Computed values

Calculations on SiICH3(ads) → CH3(ads) + SiI(ads) on ZrSi2(021) (Si termination, axis order c < a < b) with optB88-vdW//rev-vdW-DF2 (remark: the same calculation in rev-vdW-DF2 missed its lab check) yield a forward barrier Ea,fwd, referenced to the adsorbed reactant of 1.39 eV.

With rev-vdW-DF2, we obtain for the reaction H2O* → OH* + H* on Ir(211) precovered with 14.6 F per nm² (1.09 nm² cell) (remark: this method missed its lab check on clean surfaces' barriers; the layer has a lower arrangement that the search missed; the barrier may be too high, as the path starts above the reactants' lowest state; the layer rearranges into a higher form than its reference, and a lower one may exist) a forward barrier Ea,fwd, referenced to the adsorbed reactant of 2.61 eV, an ETS relative to the gas-phase reactant of 0.73 eV and a transition-state energy relative to that on the clean surface, both referenced to the gas phase of 0.84 eV.

With rev-vdW-DF2, we obtain for the bond-breaking step CHCHCHCHCHCCHCH* → CHCHCCHCH* + CHCHCH* on η2-CuAl(001) (b < c < a) terminated in Al/Cu (remark: this method missed its lab check; the surface itself rearranges) a forward barrier Ea,fwd, referenced to the adsorbed reactant of 1.09 eV.

With RPBE//rev-vdW-DF2, we obtain for the reaction CoCp(CO)2* → CoCp(CO)* + CO* on Si-terminated CoSi2(111) precovered with 6.1 I per nm² (1.49 nm² cell) (remark: the layer rearranges into a higher form than its reference, and a lower one may exist; the search may have missed a lower arrangement of the layer; the reactant is unbound in this method, so this means little) a forward barrier Ea,fwd, referenced to the adsorbed reactant of 3.69 eV.

Calculations on the Pt(CH3)2(CO)2* → Pt(CH2)(CH3)(CO)2* + H* step on PtSi(011) with Si termination, axes b < a < c, and 5.7 Cl per nm² preadsorbed (1.58 nm² surface supercell) with RPBE//rev-vdW-DF2 (remark: the surface itself rearranges; the reactant is unbound in this method, so this means little) yield a forward barrier Ea,fwd, referenced to the adsorbed reactant of 2.57 eV.

With optB88-vdW//rev-vdW-DF2, we obtain for the reaction Ti(N(CH3)2)2Cl* → Ti(N(CH3)2)2* + Cl* on Si/Ti-terminated C54-TiSi2(131) (axes a < b < c) (remark: the same calculation in rev-vdW-DF2 missed its lab check; the barrier may be too low, as DFT didn't follow the whole path) a forward barrier Ea,fwd, referenced to the adsorbed reactant of 0.95 eV.

Calculations on the reaction Mo((CH3)3CN)2(N(CH3)2)2* → Mo((CH3)3CN)2(CH3NCH2)(N(CH3)2)* + H* on Si-terminated tetragonal MoSi2(112) precovered with 4.8 Cl per nm² (1.65 nm² surface supercell) with rev-vdW-DF2 (remark: this method missed its lab check on clean surfaces' barriers; the surface itself rearranges; the layer rearranges into a higher form than its reference, and a lower one may exist) yield a forward barrier Ea,fwd, referenced to the adsorbed reactant of 1.54 eV.

With RPBE//rev-vdW-DF2, we obtain for the elementary step RuCl2(CO)3* → RuCl2(CO)2* + CO* on Ru(0001) at an O precoverage of 7.9 nm⁻² (1.02 nm² surface supercell) a forward barrier Ea,fwd, referenced to the adsorbed reactant of 0.52 eV, an ETS relative to the gas-phase reactant of 0.18 eV and a transition-state energy relative to that on the clean surface, both referenced to the gas phase of 2.68 eV.